We ran r2SCAN+rVV10 on the etch step F2(g) → 2 F (together on a further Si), with the surface's Si-Si and Si-H parted (the first reaction of F2 near the Si-Si dimer bond of (*Si)2(*SiH)SiF) on (2×1)-reconstructed Si(100) carrying one H on every dimer atom (lateral cell area of 1.18 nm²) (remark: the saddle may be that of another motion) and found that its F-F distance at the transition state, a bond that the reaction breaks is 1.42 Å and its ν_imag of the transition state (lower bound) is 79 1/cm.
When the etch step F2(g) → F (on a further Ge) + F (on its neighbour Ge and a further Ge), with the surface's Ge-Ge parted (the first reaction of F2 near the Si-Ge back bond of (*Ge)2SiF2; once the site has reacted with 1 F2) on (100)-(2×1) Si0.5Ge0.5 with one F on each dimer atom (at a site where one Ge atom starts bonded to Si at 2.37, Ge at 2.43, Ge at 2.44, Ge at 2.44 Å, 1.22 nm² cell) is calculated with r2SCAN+rVV10 (remark: one random arrangement of the alloy), the F-F distance at the transition state, a bond that the reaction breaks is 1.42 Å and the ν_imag of the transition state (lower bound) is 80 1/cm.